{"compound": "AgZn2InO4", "space_group": "I-42m", "system": "uniaxial strain ∥ [110]: -3%", "method": "HSE06", "atomic volume [Å3/atom]": 14}
{"compound": "RuRh4Ti5", "space_group": "P4/mmm", "method": "PBEsol", "ΔHf [eV per atom]": -0.7}
{"compound": "cubic stannic oxide", "space_group": "Pa-3", "system": "uniaxial strain ∥ [111]: +0.5%", "method": "N12", "calculated electronic band gap [eV]": 1.1, "measured": "unstrained SnO2 (tetragonal, P42/mnm): band gap 3.6 eV"}
{"compound": "SnIn4Te7", "space_group": "P-3m1", "method": "r2SCAN", "DOS near EF (about ±0.4 eV) [states/eV per atom]": 0.287}
{"compound": "SrMgS2O8", "space_group": "R-3", "method": "r2SCAN+D3(BJ)", "remark": "doubtful", "directional harmonic mean hole mass ⟨1/mh*⟩⁻¹ [m0]": 3.194}
{"compound": "ScGaY2N4", "space_group": "Cmmm", "method": "LDA", "atomic volume [Å3/atom]": 12}
{"compound": "TeSbBr", "space_group": "P3m1", "method": "PET-OMat-S+D3(BJ) (machine-learned potential)", "minimum optical phonon frequency ω_min at the Γ point (imaginary modes negative) [cm-1]": 79.45, "Tr(κL)/3 at room temperature [W/m-K]": 2.094, "phonon thermal conductivity perpendicular to the c-axis at room temperature [W/m-K]": 2.727, "c-axis phonon thermal conductivity κph at room temperature [W/m-K]": 0.827, "Tr(κL)/3 at room temperature with zero isotopic mass variance [W/m-K]": 2.108}
{"compound": "K2AuCuSe2", "space_group": "C2/m", "method": "r2SCAN", "total (electronic + ionic) dielectric constant": 8}
{"compound": "Mg2Zn2CdO5", "space_group": "Cm", "method": "PBEsol", "longitudinal sound velocity vl (polycrystalline) [km/s]": 5.922, "aggregate shear-wave velocity VS [km/s]": 2.706, "ΘD (elastic) [K]": 390.6}
{"compound": "Lu2Ga", "space_group": "I4/mmm", "method": "PBEsol", "ΘD (elastic) [K]": 245.1}
{"compound": "RbGaSbH", "space_group": "P3m1", "method": "r2SCAN", "directional harmonic mean hole mass ⟨1/mh*⟩⁻¹ [m0]": 0.132}
{"compound": "Mg3O2Se", "space_group": "Cc", "method": "mBJ", "directional harmonic mean hole mass ⟨1/mh*⟩⁻¹ [m0]": 3.175}